crystal & space group & functional & shear modulus μ [GPa] & tensile modulus [GPa] \\
\hline
Y2CTe & P63/mmc & r²SCAN & 62 & 151 \\
BiSb3S6 & P21/m & r2SCAN+rVV10 & 17 & 44 \\
Na2ZnS2 & Ibam & r²SCAN & 16 & 41 \\
ScTiVO4 & P4122 & r2SCAN+U & 50 & 138 \\
AlSi6P & R3m & r²SCAN & 61 & 149 \\
SrAl2Sb2O7 & R32 & r²SCAN & 27 & 72 \\
Sc2Se2S & Fddd & r2SCAN+rVV10 & 39 & 95 \\
Sm3Mg2Al & P4/mmm & r²SCAN & 28 & 69 \\
Sc3Sb2S & P-3m1 & r²SCAN & 48 & 120 \\
Sm2MnTiO6 & P21/c & r2SCAN+U & 77 & 201 \\
NaCo2S4 & Pm & r²SCAN & 17 & 45 \\
Cu2GaAlS4 & I-4 & r²SCAN & 39 & 101 \\
sodium closo-dodecaborate (Na2B12H12) & P21/c & r²SCAN & 7 & 17 \\
Ti8C5 & R-3m & r²SCAN & 122 & 298 \\
perovskite DyVO3 & - & r2SCAN+U & 95 & 246 \\
Sr2Fe2Si2C & C2/m & r²SCAN & 43 & 101 \\
Y2MnFeO6 & P21/c & r²SCAN & 78 & 204 \\
lithium aluminate (LiAlO2) & I-42d & r²SCAN & 60 & 150 \\
TiV3O9 & C2/m & r2SCAN+U & 54 & 142 \\
tetrataenite (FeNi) & - & r²SCAN & 83 & 219 \\
Hf2TaGe2 & P4/mbm & r²SCAN & 104 & 257 \\
half-Heusler MgNiSb & F-43m & r²SCAN & 51 & 128 \\
K4CdP2 & R-3m & r²SCAN & 9 & 22 \\
SnSb2Te3 & P-3m1 & r2SCAN+rVV10 & 8 & 22 \\